Computed values

LDA gives NiAs-type ScTe (-2% uniaxial strain along [1-100]) a density of states within about 0.2 eV of the Fermi level of 0.785 states/eV per atom, a mean Fermi velocity of 3.245 10⁵ m/s and a uniaxial stress, positive in tension of -1.447 GPa.

EAM (force field) predicts that orthorhombic CuAg (space group Pmmn) has a shear modulus (Hill average) of 28.29 GPa, a Young's modulus (Hill average) of 78.21 GPa, a Poisson's ratio (Hill average) of 0.382, a longitudinal speed of sound in a polycrystal of 3.946 km/s, a transverse speed of sound in a polycrystal of 1.723 km/s and an elastic Debye temperature of 235.2 K.

r²SCAN-L gives orthorhombic ZrVWSi6 (space group Fmm2) (remark: doubtful: it includes the strain energy of another functional's geometry) a formation energy of -0.18 eV/atom.

LDA predicts that tetragonal ordered Mg0.5Zn0.5O (space group P-4m2) has a calculated band gap of 2.05 eV. Measurements on Mg0.5Zn0.5O (alloy) find a band gap of 4.5 eV (film, metastable solid solution).

GGA-PBEsol gives monoclinic Si2GeC (space group Cm) a formation energy of 0.65 eV/atom.

vdW-DF-cx predicts that monoclinic ordered Si0.5Ge1.5C3 (space group Cm) (remark: doubtful: it includes the strain energy of another functional's geometry) has an energy of mixing from Si2C3 and Ge2C3 in the C2/m structure of 3.464 meV/atom.

r²SCAN+rVV10 gives rhombohedral BiIn3Te6 (space group R3m) (remark: without LO-TO splitting) a highest zone-center phonon of 158 cm-1.

LDA predicts that tetragonal Nb4N5 (space group I4/m) (+1.6% biaxial strain in the (001) plane, other dimensions held) has a calculated band gap of 0.00 eV.

DD-r²SCANH gives tetragonal Ba3PtO4 (space group I4/mmm) (+1% biaxial strain in the (001) plane, other dimensions held) a calculated band gap of 3.71 eV.

r²SCAN predicts that monoclinic PdTe5 (space group P2/m) (+3.6% shear strain between [100] and [010]) has a mean distance to the nearest neighbour of 2.784 Å, a shortest distance from Te to its first shell of neighbours of 2.712 Å and a longest distance from Te to its first shell of neighbours of 3.513 Å.

rev-vdW-DF2 gives trigonal SnS (space group P3m1) (+0.75% biaxial strain in the (0001) plane) (remark: doubtful: it relaxed to a cell whose proportions differ from the given one's by over 8%) an energy relative to the unstrained cell of 0.456 meV/atom and a mean in-plane stress, positive in tension of 0.394 GPa.

GGA-PBEsol predicts that monoclinic Be2Ge2BiSb3 (space group C2) (on the lattice of Be2Si2BiSb3) has a density of states within about 0.2 eV of the Fermi level of 0.045 states/eV per atom.

r²SCAN gives trigonal In5AlP4As2 (space group P3m1) (on the lattice of Ga5AlP4As2) a calculated smallest direct gap of 0.605 eV.

r²SCAN gives cubic InN a mean lattice thermal conductivity at 300 K of 119.7 W/(m K) and a mean lattice thermal conductivity at 300 K with a single isotope of each element of 121.3 W/(m K). In experiments on InN (wurtzite, P63mc), the thermal conductivity is 1 W/(cm K) (300 K).

rVV10 gives trigonal Hf3Pt2SSe9 (space group P3m1) (+1% uniaxial strain along [1-100], other dimensions held) an energy relative to the unstrained cell of 0.933 meV/atom and a uniaxial stress, positive in tension of 1.222 GPa.

PET-OMAD-S (machine-learned potential) gives KInS (space group Pnma) a formation energy of -0.58 eV/atom.

LDA gives tetragonal MgPd5Se (space group P4/mmm) a density of states within about 0.2 eV of the Fermi level of 0.297 states/eV per atom.

GGA-PBEsol gives Li2TlAsBr6 (space group R-3) (on the lattice of Li2TlSbBr6) (remark: without LO-TO splitting) a highest zone-center phonon of 265 cm-1.

HSE06 predicts that monoclinic Mg3ZnSi2O8 (space group Cm) has a lattice constant a of 9.405 Å, a lattice constant b of 2.760 Å, a lattice constant c of 9.415 Å, a density of 4.383 g/cm³, a mean distance to the nearest neighbour of 1.847 Å and a β of the conventional cell of 90.01 °.

HSE06 predicts that cubic MgZnAl (space group F-43m) has a calculated band gap of 0.00 eV.

GGA-PBEsol gives rhombohedral Al2CO (space group R-3m) (+3% biaxial strain in the (11-20) plane, other dimensions held) (remark: without LO-TO splitting) a highest zone-center phonon of 699 cm-1.

GGA-PBEsol gives cubic MnFe2Sn (space group Fm-3m) (remark: not the ground state) a formation energy of 0.09 eV/atom.

PET-MAD-S 1.6 (machine-learned potential) gives rhombohedral KCa2InCl6 (space group R3) an elastic constant C44 of 12.38 GPa, a Poisson's ratio (Hill average) of 0.325, a longitudinal speed of sound in a polycrystal of 3.862 km/s, a transverse speed of sound in a polycrystal of 1.965 km/s and an elastic Debye temperature of 211.1 K.

r²SCAN gives trigonal Ag2CuAl3 (space group P3m1) a resistivity from phonons at 300 K (in the basal plane) of 7.196 μΩ cm, a resistivity from phonons at 300 K (along c) of 7.892 μΩ cm, an electron-phonon coupling constant λ of 0.322 and an electrons' mean free path at 300 K of 16.80 nm.